Simulation summary

When a (1 1 1)-oriented TiNi2Rh surface (P4/mmm) is calculated with r2SCAN meta-GGA, the workfunction is 4.85 eV.
When the (101) surface of LaPdSb2 (P4/nmm) is calculated with r2SCAN meta-GGA, the workfunction is 4.42 eV.
We ran DFT (PBEsol) on a (2 2 1)-oriented VNi2Ir surface (P4/mmm) (spin-unpolarized) and found that its workfunction is 4.87 eV.
When a (1 1 3)-oriented Ag8In3 surface (C2/m) is calculated with r2SCAN meta-GGA, the workfunction is 4.42 eV.
We ran r2SCAN meta-GGA on a (0 0 1)-oriented Zr8O2N3 surface (C2/m) and found that its workfunction is 4.03 eV.
When a (1 1 1)-oriented A15 Nb3Ge surface is calculated with r2SCAN meta-GGA, the workfunction is 3.78 eV.
When a (0 0 1)-oriented Sc6In3O2 surface (I4/mmm) is calculated with r2SCAN+rVV10, the workfunction is 3.80 eV.
When a (1 1 1)-oriented ScGa surface (Cmcm) is calculated with r2SCAN meta-GGA, the workfunction is 4.08 eV.